According to rev-vdW-DF2//r2SCAN+rVV10, the removal of one surface atom as SiI2(g) on Si(100)-(2×1), with one H on each dimer atom, after replacing 3.4 H per nm² by I (1.18 nm² cell) (remark: not checked against measurements; an upper bound) has a ΔE_rem (minimum over sites found, any ligands supplied by the surface) of 5.68 eV.

At the rev-vdW-DF2//r2SCAN+rVV10 level, the removal of one surface atom as H2O(g) on rearranged OH-bearing amorphous Al2O3 surface at an adsorbed HF coverage of 5.4 nm⁻² (A = 1.11 nm² per surface cell) (remark: not checked against measurements; a rebuilt layer, which a real surface needn't reach; an upper bound; one patch of a glass that a learned potential made) shows a ΔE_rem (minimum over sites found, any ligands supplied by the surface) of 0.96 eV.

At the RPBE//r2SCAN+rVV10 level, the removal of one surface atom as H2O(g) on clean (110) surface of rutile-phase SnO2 following HCl adsorption to a coverage of 3.1 molecules/nm² (A = 1.29 nm² per surface cell) (remark: not checked against measurements; an upper bound; sensitive to the slab's thickness) shows a ΔE_rem (minimum over sites found, any ligands supplied by the surface) of 2.58 eV.

At the RPBE//r2SCAN+rVV10 level, the removal of one surface atom as H2O(g) on rearranged OH-bearing amorphous SiO2 surface at an adsorbed HCl coverage of 4.1 nm⁻² (A = 1.45 nm² per surface cell) (remark: not checked against measurements; a rebuilt layer, which a real surface needn't reach; an upper bound; one patch of a glass that a learned potential made) shows a ΔE_rem (minimum over sites found, any ligands supplied by the surface) of 0.52 eV.

At the rev-vdW-DF2//r2SCAN+rVV10 level, the removal of one surface atom as TiF4(g) on TiN(100) + 11.2 F/nm² (adsorbed on the bare surface) (A = 0.71 nm² per surface cell) (remark: not checked against measurements; an upper bound; the slab may be too thin) shows a ΔE_rem (minimum over sites found, any ligands supplied by the surface) of 2.70 eV.

At the RPBE//r2SCAN+rVV10 level, the removal of one surface atom as RuO3(g) on O adsorbed on clean Ru(0001), coverage 5.3 nm⁻² (A = 0.76 nm² per surface cell) (remark: not checked against measurements; an upper bound) shows a ΔE_rem (minimum over sites found, any ligands supplied by the surface) of 6.88 eV.

At the r2SCAN+rVV10 level, the removal of one surface atom as H2O(g) on rearranged m-HfO2(001) slab with HBr adsorbed on the bare surface at an areal density of 11.4 nm⁻² (A = 1.05 nm² per surface cell) (remark: not checked against measurements; a rebuilt layer, which a real surface needn't reach; an upper bound) shows a ΔE_rem (minimum over sites found, any ligands supplied by the surface) of 1.87 eV.

According to HSE06//r2SCAN+rVV10, the removal of one surface atom as GaF3(g) on rearranged clean β-Ga2O3(010) following O → 2 F substitution at 5.1 sites/nm² (A = 1.37 nm² per surface cell) (remark: not checked against measurements; a rebuilt layer, which a real surface needn't reach; an upper bound) has a ΔE_rem (minimum over sites found, any ligands supplied by the surface) of 3.69 eV.

At the RPBE//r2SCAN+rVV10 level, the removal of one surface atom as IrF6(g) on F adsorbed on clean Ir(111), coverage 23.6 nm⁻² (A = 0.76 nm² per surface cell) (remark: not checked against measurements; a rebuilt layer, which a real surface needn't reach; an upper bound) shows a ΔE_rem (minimum over sites found, any ligands supplied by the surface) of 0.39 eV.

At the r2SCAN+rVV10 level, the removal of one surface atom as CuBr(g) on initially bare Cu(110), after adsorbing 16.7 Br per nm² (0.72 nm² cell) (remark: not checked against measurements; a rebuilt layer, which a real surface needn't reach; an upper bound) shows a ΔE_rem (minimum over sites found, any ligands supplied by the surface) of 3.08 eV.

According to HSE06//r2SCAN+rVV10, the removal of one surface atom as SiF4(g) on originally adsorbate-free β-Si3N4(10-10) with 3.0 × 10¹⁴ N atoms/cm² each replaced by 3 F (A = 1.32 nm² per surface cell) (remark: not checked against measurements; a rebuilt layer, which a real surface needn't reach; an upper bound) has a ΔE_rem (minimum over sites found, any ligands supplied by the surface) of 5.74 eV.

According to r2SCAN+rVV10, the removal of one surface atom as GeH(g) on initially bare Si0.5Ge0.5(100), with buckled dimers (p(2×2)), after adsorbing 0.8 HF per nm² (1.23 nm² cell) (remark: not checked against measurements; an upper bound; one random arrangement of the alloy) has a ΔE_rem (minimum over sites found, any ligands supplied by the surface) of 5.52 eV.

According to RPBE//r2SCAN+rVV10, the removal of one surface atom as Ni(g) on Cl adsorbed on clean Ni(111), coverage 9.6 nm⁻² (A = 0.62 nm² per surface cell) (remark: not checked against measurements; an upper bound; its electronic state is in doubt) has a ΔE_rem (minimum over sites found, any ligands supplied by the surface) of 4.14 eV.

According to HSE06//r2SCAN+rVV10, the removal of one surface atom as ZnF2(g) on reconstructed fluorinated wurtzite ZnO(10-10) surface bearing F, after adsorption of 1.5 HF molecules per nm² (A = 1.34 nm² per surface cell) (remark: not checked against measurements; a rebuilt layer, which a real surface needn't reach; an upper bound) has a ΔE_rem (minimum over sites found, any ligands supplied by the surface) of 2.27 eV.

At the r2SCAN+rVV10 level, the removal of one surface atom as TiF4(g) on surface obtained by adsorbing 3.4 HF per nm² on the bare (101) face of anatase TiO2 (A = 1.16 nm² per surface cell) (remark: not checked against measurements; a rebuilt layer, which a real surface needn't reach; an upper bound) shows a ΔE_rem (minimum over sites found, any ligands supplied by the surface) of 5.29 eV.

According to RPBE//r2SCAN+rVV10, the removal of one surface atom as AlCl(g) on Cl adsorbed on clean Al(110), coverage 6.7 nm⁻² (A = 0.90 nm² per surface cell) (remark: not checked against measurements; an upper bound) has a ΔE_rem (minimum over sites found, any ligands supplied by the surface) of 1.49 eV.

According to RPBE//r2SCAN+rVV10, the removal of one surface atom as NH3(g) on AlN(10-10), with one NH2 on each top Al and one H on each top N, after adsorbing 6.5 HCl per nm² (A = 0.93 nm² per surface cell) (remark: not checked against measurements; an upper bound) has a ΔE_rem (minimum over sites found, any ligands supplied by the surface) of 0.32 eV.

At the rev-vdW-DF2//r2SCAN+rVV10 level, the removal of one surface atom as H2O(g) on fluorinated monoclinic ZrO2(001), with 7.5 bridging F per nm², after adsorbing 7.5 HF per nm² (1.07 nm² cell) (remark: not checked against measurements; a rebuilt layer, which a real surface needn't reach; an upper bound) shows a ΔE_rem (minimum over sites found, any ligands supplied by the surface) of 0.95 eV.

According to rev-vdW-DF2//r2SCAN+rVV10, the removal of one surface atom as GeBr(g) on HBr-adsorbed Ge(100) (θ = 1.6 HBr/nm², clean starting surface: p(2×2), buckled dimers) (A = 1.28 nm² per surface cell) (remark: not checked against measurements; an upper bound) has a ΔE_rem (minimum over sites found, any ligands supplied by the surface) of 3.85 eV.

According to rev-vdW-DF2//r2SCAN+rVV10, the removal of one surface atom as InF3(g) on InP(110) + 8.2 F/nm² (adsorbed on the bare surface) (A = 1.47 nm² per surface cell) (remark: not checked against measurements; a rebuilt layer, which a real surface needn't reach; an upper bound) has a ΔE_rem (minimum over sites found, any ligands supplied by the surface) of 3.24 eV.

According to rev-vdW-DF2//r2SCAN+rVV10, the removal of one surface atom as W(g) on initially bare W(110), after adsorbing 14.2 O per nm² (0.85 nm² cell) (remark: not checked against measurements; an upper bound) has a ΔE_rem (minimum over sites found, any ligands supplied by the surface) of 11.33 eV.

According to RPBE//r2SCAN+rVV10, the removal of one surface atom as Pt(g) on Cl adsorbed on clean Pt(111), coverage 1.2 nm⁻² (A = 0.80 nm² per surface cell) (remark: not checked against measurements; an upper bound; r2SCAN+rVV10's magnetism here may be an artefact) has a ΔE_rem (minimum over sites found, any ligands supplied by the surface) of 5.29 eV.

At the RPBE//r2SCAN+rVV10 level, the removal of one surface atom as H2O(g) on initially bare amorphous InGaZnO4, after adsorbing 7.7 HF per nm² (1.16 nm² cell) (remark: not checked against measurements; a rebuilt layer, which a real surface needn't reach; an upper bound; one patch of a glass that a learned potential made) shows a ΔE_rem (minimum over sites found, any ligands supplied by the surface) of 0.39 eV.

According to RPBE//r2SCAN+rVV10, the removal of one surface atom as GaF3(g) on initially clean GaAs(110) with 4.4 adsorbed HF molecules per nm² (A = 1.35 nm² per surface cell) (remark: not checked against measurements; an upper bound) has a ΔE_rem (minimum over sites found, any ligands supplied by the surface) of 2.43 eV.

At the RPBE//r2SCAN+rVV10 level, the removal of one surface atom as CO(g) on bare 2×1-reconstructed diamond(100), dimers symmetric, following oxygen adsorption to 1.0 × 10¹⁴ cm⁻² (A = 1.01 nm² per surface cell) (remark: not checked against measurements; an upper bound; its electronic state is in doubt; r2SCAN+rVV10's magnetism here may be an artefact) shows a ΔE_rem (minimum over sites found, any ligands supplied by the surface) of 3.35 eV.

At the rev-vdW-DF2//r2SCAN+rVV10 level, the removal of one surface atom as Rh(g) on initially bare Rh(100), after adsorbing 13.9 O per nm² (1.15 nm² cell) (remark: not checked against measurements; a rebuilt layer, which a real surface needn't reach; an upper bound; its electronic state is in doubt; r2SCAN+rVV10's magnetism here may be an artefact) shows a ΔE_rem (minimum over sites found, any ligands supplied by the surface) of 8.03 eV.

At the r2SCAN+rVV10 level, the removal of one surface atom as RuBr4(g) on initially bare RuAl(110), after adsorbing 12.0 Br per nm² (1.00 nm² cell) (remark: not checked against measurements; a rebuilt layer, which a real surface needn't reach; an upper bound; r2SCAN+rVV10's magnetism here may be an artefact) shows a ΔE_rem (minimum over sites found, any ligands supplied by the surface) of 5.67 eV.

At the r2SCAN+rVV10 level, the removal of one surface atom as Ni(g) on initially bare NiAl(110), after adsorbing 13.0 H per nm² (0.92 nm² cell) (remark: not checked against measurements; an upper bound) shows a ΔE_rem (minimum over sites found, any ligands supplied by the surface) of 5.57 eV.

According to RPBE//r2SCAN+rVV10, the removal of one surface atom as InBr3(g) on hydroxylated bixbyite In2O3(111), with 3.4 bridging OH per nm², after replacing 2.3 OH per nm² by Br (A = 1.78 nm² per surface cell) (remark: not checked against measurements; an upper bound) has a ΔE_rem (minimum over sites found, any ligands supplied by the surface) of 5.42 eV.

At the r2SCAN+rVV10 level, the removal of one surface atom as GaF3(g) on GaN(0001) (initially 0.75 ML NH2 + 0.25 ML NH3 filling the Ga top sites) with 5.7 F atoms per nm² in place of NH2 (A = 1.05 nm² per surface cell) (remark: not checked against measurements; an upper bound; the polar slab has an unscreened field) shows a ΔE_rem (minimum over sites found, any ligands supplied by the surface) of 8.25 eV.

At the RPBE//r2SCAN+rVV10 level, the removal of one surface atom as MgCl2(g) on initially bare MgO(100), after adsorbing 11.4 HCl per nm² (1.41 nm² cell) (remark: not checked against measurements; a rebuilt layer, which a real surface needn't reach; an upper bound) shows a ΔE_rem (minimum over sites found, any ligands supplied by the surface) of 1.88 eV.

According to RPBE//r2SCAN+rVV10, the removal of one surface atom as Mo(g) on S adsorbed on clean Mo(110), coverage 10.7 nm⁻² (A = 0.84 nm² per surface cell) (remark: not checked against measurements; an upper bound) has a ΔE_rem (minimum over sites found, any ligands supplied by the surface) of 5.31 eV.